We ran MACE-MPA-0 (machine-learned potential) on Pb₂Zr₇O₁₆ (No. 148) and found that its enthalpy of formation is -3.15 eV/atom.
We ran DFT-PBEsol on La₂ZnHfO₆ (No. 225) (on the lattice of La2ZnTiO6) and found that its average nearest-neighbour interatomic distance is 2.105 Å and its mean distance d_avg of the 6 nearest atoms from the Hf site is 1.975 Å.
We ran rSCAN on an ultrathin sheet of SnGe₃Se₄ (-1.6% biaxial strain in its plane) (remark: doubtful: it relaxed to a cell whose proportions differ from the given one's by over 8%) and found that its ionization potential (IP) is 4.72 eV.
When Mg₅S₃SeTe (No. 44) is calculated with DFT (LDA), the volume per atom is 25.0 Å³ per atom.
When Tl3BiF6 (Fm-3m) (at 0.5 GPa) is calculated with SevenNet-0 (machine-learned potential), the volume per atom is 23.3 Å³ per atom.
We ran DFT-PBE on SnSiO₄ (No. 216) and found that its average electron effective mass is 0.47 m_0.
When Mg₂PtAg (No. 123) (+1.8% shear strain between [100] and [001]) is calculated with DFT-PBEsol, the average nearest-neighbour interatomic distance is 2.740 Å, the minimum first-shell coordination distance d_min of Mg is 2.700 Å and the largest Mg–ligand distance in the first coordination shell is 3.275 Å.
When Ba₃RhNbO₇ (No. 107) (-1.2% biaxial strain in the (100) plane) is calculated with MACE-MPA-0 (machine-learned potential), the volume per atom is 15.4 Å³ per atom.
When VWN2 (Imm2) (+2.4% uniaxial strain along [001]) is calculated with DFT-PBE, the volume per atom is 9.7 Å³ per atom.
When AgCuAl₂Se₄ (No. 82) is calculated with DFT-PBEsol, the average electron effective mass is 0.11 m_0.
We ran DFT-PBEsol on Zn3S2Se (P3m1) (at 3 GPa) and found that its average electron effective mass is 0.15 m_0.
When Ti₃NiSi₄ (No. 25) (at 16 GPa) is calculated with AM05, the near-Fermi-level density of states (DOS, window half-width ≈ 0.2 eV) is 0.628 states/eV per atom.
We ran PBEsol+D3(BJ) on In₂TlAlSbAs₃ (No. 8) (remark: doubtful: it includes the strain energy of another functional's geometry) and found that its enthalpy of formation is -0.04 eV/atom.
We ran DFT-PBEsol on HfTi3C2N2 (Pmm2) (+1.5% uniaxial strain along [010]) and found that its near-Fermi-level density of states (DOS, window half-width ≈ 0.2 eV) is 0.283 states/eV per atom, its E(ε) − E(0) is 3.844 meV per atom and its stress along the uniaxial loading direction (positive for tension) is 8.034 GPa.
We ran PET-MAD-S 1.6 (machine-learned potential) on Pt₃Ni₃Sn₂ (No. 115) (-0.8% uniaxial strain along [110]) and found that its E(ε) − E(0) is 0.624 meV per atom and its stress along the uniaxial loading direction (positive for tension) is -1.733 GPa.
When InGaS2 (I222) is calculated with DFT-PBE, the computed lowest direct band-gap energy E_dir is 0.255 eV.
We ran HSEsol on an ultrathin sheet of Bi₂ScIn₃Sb₂Te₁₂ (+1.5% biaxial strain in its plane) (remark: doubtful) and found that its ionization potential (IP) is 5.57 eV.
We ran vdW-DF-C09 on C49 titanium disilicide (+1.5% biaxial strain in the (010) plane, other dimensions held) and found that its near-Fermi-level density of states (DOS, window half-width ≈ 0.2 eV) is 0.281 states/eV per atom.
When HfVSe₄ (No. 65) (+2% uniaxial strain along [100]) is calculated with DFT-HSE06, the computed VBM–CBM gap is 0.00 eV.
We ran PBE0 on CsBa₂PI₂ (No. 187) and found that its computed lowest direct band-gap energy E_dir is 2.716 eV.
When tetragonal barium metatitanate (No. 99) is calculated with DFT-r2SCAN (remark: doubtful: it includes the strain energy of another functional's geometry), the energy relative to the Amm2 phase is 0.36 meV per atom.
When CsCuI₃ (No. 194) is calculated with PET-OMat-S (machine-learned potential) (remark: without LO-TO splitting), the ω_max(Γ) is 118 1/cm.
When TiMoSSe3 (P3m1) (on the lattice of WMoSSe3) is calculated with DFT (LDA), the near-Fermi-level density of states (DOS, window half-width ≈ 0.2 eV) is 0.280 states/eV per atom.
When AgAl₅Se₈ (No. 216) is calculated with DFT-PBE, the enthalpy of formation is -0.74 eV/atom.
When In2GaPAs2 (Imm2) is calculated with DFT-PBE, the bulk elastic modulus is 55 GPa.
We ran DFT-PBE on Ge₃Si (No. 164) (-0.8% uniaxial strain along [0001]) and found that its E(ε) − E(0) is 0.688 meV per atom and its stress along the uniaxial loading direction (positive for tension) is -1.212 GPa.
We ran rev-vdW-DF2 on PbWS3Se (P3m1) (on the lattice of SnWS3Se) and found that its average nearest-neighbour interatomic distance is 2.567 Å and its mean distance d_avg of the 6 nearest atoms from the Pb site is 2.632 Å.
When HfTiO4 (C2/m) (+2% biaxial strain in the (010) plane) is calculated with DFT-PBE, the computed lowest direct band-gap energy E_dir is 2.913 eV.
We ran DFT-PBE on ScCu₂InO₄ (No. 164) (-3% biaxial strain in the (0001) plane) and found that its average electron effective mass is 0.47 m_0.
We ran vdW-DF-cx on delta-TiCu (P4/mmm) and found that its lowest q = 0 optical phonon frequency ν_opt (minus sign if imaginary) is 200.9 1/cm.
When Ta₃WMo₄N₄ (No. 99) is calculated with PET-MAD-S 1.6 (machine-learned potential), the lowest q = 0 optical phonon frequency ν_opt (minus sign if imaginary) is 57.87 1/cm.
We ran DFT-r2SCAN on Ti₂VCu₃ (No. 156) (at 6 GPa) and found that its near-Fermi-level density of states (DOS, window half-width ≈ 0.2 eV) is 0.874 states/eV per atom.